Calculated properties

zinc-blende CdSe [F-43m], C substituting for Se, 1 in 16 by r2SCAN → unit-cell edge length a 6.070 Å, average nearest-neighbor distance at the 4-coordinate dopant site 2.251 Å, change in average atomic volume -3.101 %
Ba2MgAsSb [No. 36], (100) surface plane, slab thickness = 4.7 Å by r2SCAN → E_vac − E_VBM 2.55 eV
Zr5Si3 [No. 162] by HSE06 → density of states within about 0.4 eV of the Fermi energy 0.365 states/eV per atom
W8Mo [No. 139], (110) surface plane, slab thickness = 13.4 Å by PBEsol → density of states within about 0.2 eV of the Fermi energy 0.661 states/eV per atom
CaSn2O4 [No. 74] by LDA → calculated largest energy gap near the Fermi level 1.476 eV, calculated energy gap between occupied and unoccupied states 1.476 eV
La2FeZnC [No. 123] by r2SCAN → unit-cell edge length a 5.344 Å, c 3.659 Å
Sc5Sb4Se [No. 71], (010) surface plane, slab thickness = 8.6 Å by HSE06 → calculated energy gap 0.00 eV
Mg6NiO8 [Fm-3m] by HSE12 → hole effective mass (harmonic mean over directions) 1.324 m_e, GH 118.4 GPa, E_Hill 284.9 GPa, C11 301.9 GPa, C12 89.18 GPa, C44 127.1 GPa